DFT results

| Formula | Space group | Method | Remark | Result |
|---|---|---|---|---|
| LiNb3O8 | P21/c | B3LYP | - | formation energy from the elements -2.9 eV atom⁻¹ |
| MnPS₃ | C2/m, #12 | HSEsol | in its own antiferromagnetic order | magnetization M 0.0 μB per atom |